Calculated properties

Calculations on Ga2TaSbO8 (P2/c) with r²SCAN yield a ρ of 6.67 g/cm^3, an energy above the convex hull of competing phases of 112 meV/atom and a cohesive energy of 5.33 eV atom⁻¹. Calculations on MnAt2 (P-3m1) with r²SCAN+rVV10 yield a ρ of 7.24 g/cm^3 and an energy above the convex hull of competing phases of -247 meV/atom. Calculations on RbHf2TiN4 (R3m) with r²SCAN yield a ρ of 8.71 g/cm^3, a cohesive energy of 6.19 eV atom⁻¹ and a Fermi-level density of states of 0.276 per eV per atom. Calculations on Li3Ti3V5Co8Si8 (R3m) with r²SCAN yield a ρ of 5.54 g/cm^3, an energy above the convex hull of competing phases of 29 meV/atom and a cohesive energy of 4.90 eV atom⁻¹. Calculations on IrSn2 (Fm-3m) with r²SCAN yield a ρ of 11.06 g/cm^3, an energy above the convex hull of competing phases of -45 meV/atom, a cohesive energy of 4.85 eV atom⁻¹ and a Fermi-level density of states of 0.40 per eV per atom. Calculations on CoSc2HfO6 (Ibca) with r²SCAN+U yield a ρ of 5.94 g/cm^3 and an energy above the convex hull of competing phases of 15 meV/atom. Calculations on ScHf2N (R3m) with r²SCAN yield a ρ of 10.21 g/cm^3, an energy above the convex hull of competing phases of 16 meV/atom, a cohesive energy of 6.47 eV atom⁻¹ and a Fermi-level density of states of 0.37 per eV per atom. Calculations on Y9In3N2 (P-3m1) with r²SCAN+rVV10 yield a ρ of 5.78 g/cm^3, an energy above the convex hull of competing phases of 42 meV/atom, a cohesive energy of 4.98 eV atom⁻¹ and a Fermi-level density of states of 0.63 per eV per atom. When CdGa2O4 (Fd-3m) is measured, the density is 6.62 g/cm³ (spinel, X-ray density). Calculations on spinel cadmium gallium oxide with r²SCAN yield a ρ of 6.57 g/cm^3, an energy above the convex hull of competing phases of -12 meV/atom and a cohesive energy of 4.45 eV atom⁻¹. With r²SCAN, we obtain for Ca7Ti8TcO24 (Pmm2) a ρ of 4.27 g/cm^3 and a cohesive energy of 6.44 eV atom⁻¹. Calculations on Sc17Ti4Ta4C21 (P-1) with r²SCAN yield a ρ of 5.27 g/cm^3, an energy above the convex hull of competing phases of 20 meV/atom, a cohesive energy of 6.80 eV atom⁻¹ and a Fermi-level density of states of 0.24 per eV per atom. With LDA, we obtain for Lu3C (P-3m1) a ρ of 10.59 g/cm^3, an energy above the convex hull of competing phases of 26 meV/atom and a Fermi-level density of states of 1.09 per eV per atom.